DFT results

According to LDA+U, CaTi2WO8 (100) (space group C2/m) (thickness t = 10.5 Å) (remark: doubtful: it includes the strain energy of another functional's geometry) has a surface energy σ of 0.84 J/m^2.
According to DFT (PBEsol), Na2PtS2 (100) (space group Cmc21) (thickness t = 3.6 Å) has a surface energy σ of 0.67 J/m^2.
At the HSE06 hybrid DFT level, Pd2AuGa2 (100) (space group P4/mbm) (thickness t = 3.6 Å) (remark: doubtful: it includes the strain energy of another functional's geometry) shows a surface energy σ of 1.24 J/m^2.
According to PET-MAD-S 1.6 (machine-learned potential), Y2Pt2In (100) (space group P4/mbm) (thickness t = 11.5 Å) has a surface energy σ of 1.38 J/m^2.
According to HSE06 hybrid DFT, the (100) surface of HfCoAs (space group Pnma) (9.6 Å film) (remark: doubtful: it includes the strain energy of another functional's geometry) has a surface energy σ of 2.23 J/m^2.
According to DFT (PBEsol), NbIrB3 (001) (space group Cmcm) (thickness t = 7.9 Å) has a surface energy σ of 2.86 J/m^2.
At the r2SCAN meta-GGA level, KCaBrI2 (010) (space group P21/m) (thickness t = 6.9 Å) shows a surface energy σ of 0.24 J/m^2.
According to DFT (PBEsol), the (100) surface of RbCuCl3 (space group I4/mcm) (7.0 Å film) has a surface energy σ of 0.13 J/m^2.
According to HSE06 hybrid DFT, Hf2ZnSi (110) (space group P21/m) (thickness t = 8.9 Å) (remark: doubtful: it includes the strain energy of another functional's geometry) has a surface energy σ of 2.48 J/m^2.
At the MEAM (force field) level, MnFe5Co2 (010) (space group Cmm2) (thickness t = 3.9 Å) shows a surface energy σ of 2.17 J/m^2.
According to PET-OMat-S (machine-learned potential), AuSnSb (001) (space group P213) (thickness t = 13.3 Å) has a surface energy σ of 0.35 J/m^2.
At the DFT (PBEsol) level, PdNi3B2 (110) (space group Fmm2) (thickness t = 7.5 Å) (remark: doubtful: the cells may differ in a second way, such as a distortion that only some of them made, so their differences needn't come from the stated change) shows a surface energy σ of 2.18 J/m^2.
At the MACE-MPA-0 (machine-learned potential) level, InAl3As2Sb2 (11-20) (space group P3m1) (thickness t = 8.5 Å) shows a surface energy σ of 0.35 J/m^2.
According to DFT (PBEsol), the (010) surface of CoCu5Al4 (space group C2/m) (4.0 Å film) has a surface energy σ of 1.57 J/m^2.
According to GAM, Hf2TaGe2 (100) (space group P4/mbm) (thickness t = 10.3 Å) (remark: doubtful: it includes the strain energy of another functional's geometry) has a surface energy σ of 2.67 J/m^2.
According to HSEsol, CuInGa3 (010) (space group P21/m) (thickness t = 5.8 Å) (remark: doubtful: it includes the strain energy of another functional's geometry) has a surface energy σ of 0.78 J/m^2.